DFT results

Task: estimate the DFT (PBEsol) result for trigonal Na2PF in No. 143 ([0001] axis strained uniaxially by +1.5%).
Answer: electronic DOS in a window of about ±0.4 eV centered on the Fermi energy 0.387 states/eV per atom, ΔE vs. the undeformed cell 0.456 meV/atom and uniaxial stress (+ tensile, − compressive) 0.628 GPa

Task: estimate the r2SCAN+D3(BJ) result for trigonal Sn2Hg4S5Te in No. 156 (external pressure of 2 GPa).
Answer: electronic DOS in a window of about ±0.4 eV centered on the Fermi energy 0.230 states/eV per atom

Q: What does DFT (PBEsol) give for monoclinic NbO2 (niobium dioxide) in No. 12 (remark: doubtful: the average over energy may be far from the value at the Fermi level itself, and can even change the other way)?
A: The electronic DOS in a window of about ±0.4 eV centered on the Fermi energy is 0.310 states/eV per atom.

Q: What does DFT (PBEsol) give for rhombohedral Fe6LiGe3Si in No. 160 (-3.6% strain along [0001], no Poisson relaxation)?
A: The electronic DOS in a window of about ±0.4 eV centered on the Fermi energy is 0.781 states/eV per atom, the spin polarisation near the Fermi level is -50.32 % and the maximum local spin moment is 1.628 μB.

Task: estimate the DFT (PBE) result for monoclinic ordered TiGe0.25Si1.75 in No. 5 ([010] axis strained uniaxially by -3.6%).
Answer: electronic DOS in a window of about ±0.4 eV centered on the Fermi energy 0.351 states/eV per atom

Q: What does DFT (PBE) give for rhombohedral magnesium copper sulfide (Mg6CuS7) in No. 166 (remark: doubtful)?
A: The electronic DOS in a window of about ±0.4 eV centered on the Fermi energy is 0.229 states/eV per atom and the spin polarisation near the Fermi level is -30.77 %.

Q: What does DFT (PBEsol) give for orthorhombic In4B4As3Sb5 in No. 25 ([100] axis strained uniaxially by +1.5%)?
A: The electronic DOS in a window of about ±0.4 eV centered on the Fermi energy is 0.194 states/eV per atom, the ΔE vs. the undeformed cell is 0.682 meV/atom and the uniaxial stress (+ tensile, − compressive) is 0.825 GPa.

Q: What does DFT (PBEsol) give for rhombohedral Cr3PO7 in No. 160?
A: The electronic DOS in a window of about ±0.4 eV centered on the Fermi energy is 0.294 states/eV per atom, the spin polarisation near the Fermi level is 99.77 % and the maximum local spin moment is 2.884 μB.

Q: What does r2SCAN+D3(BJ) give for monoclinic tantalum tin platinum telluride (TaSnPt2Te8) in No. 10?
A: The electronic DOS in a window of about ±0.4 eV centered on the Fermi energy is 0.513 states/eV per atom.

Task: estimate the GFN1-xTB (tight binding) result for TaWMo2S8 in P3m1.
Answer: electronic DOS in a window of about ±0.4 eV centered on the Fermi energy 0.227 states/eV per atom, VRH shear modulus G 26.30 GPa, E_Hill 68.54 GPa, c11 162.9 GPa, c12 44.24 GPa and c13 13.08 GPa

Q: What does SCAN give for hexagonal hafnium platinum silicide (HfPt6Si6) in No. 191 (external pressure of 10 GPa) (remark: doubtful)?
A: The electronic DOS in a window of about ±0.4 eV centered on the Fermi energy is 0.399 states/eV per atom.

Q: What does WC give for tetragonal Be-Co compound Be12Co in No. 139 (under biaxial strain of -1% in the (001) plane)?
A: The electronic DOS in a window of about ±0.4 eV centered on the Fermi energy is 0.165 states/eV per atom, the ΔE vs. the undeformed cell is 2.026 meV/atom and the direction-averaged in-plane stress σip (positive for tension) is -4.124 GPa.